Simulation summary

| Compound | Symmetry | Case | Functional | Result |
|---|---|---|---|---|
| InGa3SbAs3 | Amm2 | - | DFT (PBE) | volume 27 Å³ per atom |
| TaMoS2Se2 | P-6m2 | - | optB88-vdW | density of states within about 0.4 eV of the Fermi level 0.477 states/eV per atom |
| TiIrO4 | Cmmm | (010) surface, 6.4 Å film | r2SCAN meta-GGA | surface energy 1.0 J/m² |
| HfVO4 | Cmmm | (100) surface, 13.1 Å film | DFT (PBEsol) | mean distance to the nearest neighbour 1.890 Å; distance between the film's outermost nuclei 12.85 Å; shortest distance between two atoms 1.739 Å |
| CsRb5O2Br2 | I4/mmm | - | DFT (PBE) | mean electron effective mass 0.31 electron masses |
| SnPtS4 | C2/m | 2D form, number of layers: 1 | HSE06@PBE | electron affinity 4.6 eV |
| Pd2Ni3 | Immm | - | DFT (PBE) | density of states within about 0.2 eV of the Fermi level 1.644 states/eV per atom; spin polarisation near the Fermi level -80.52 %; largest spin moment on one atom 0.827 μB |
| PbTe | P63/mmc | (010)-oriented surface, 7.7 Å slab | PET-OMAD-S (machine-learned potential) | surface energy 0.3 J/m² |